DFT results

When an O atom (of a hydroxyl; neighbours Ga at 1.88 Å (which has 4 O), Zn at 2.02 Å (4 O); H at 0.980 Å; 0.98 Å from the defect) at interstitial H (charge +1; as a hydroxyl; nearest metals Ga at 2.4 Å, Zn at 2.4 Å, Ga at 2.6 Å, Ga at 3.1 Å and Ga at 3.3 Å) in gallium zinc oxide (amorphous, 2 Ga per 1 Zn) (broadening width 1 eV, energies corrected to reproduce the experimental peak in ZnO) is calculated with r²SCAN with half a core hole (remark: such values missed their lab check; a learned potential made the glass), the onset of the O K-edge absorption (where the cross-section reaches 0.25 Mb) is 533.87 eV, the centroid of the O K-edge absorption (over 528 to 548 eV) is 540.42 eV, the peak energy of the O K-edge absorption (1st of 2 peaks) is 535.7 eV and the peak energy of the O K-edge absorption (2nd of 2 peaks) is 540.2 eV.